Calculated properties

WC predicts that Ti5Co4Al [P4/mmm] (-3% biaxial strain in the (110) plane, other dimensions held) has a calculated VBM–CBM gap of 0.00 eV.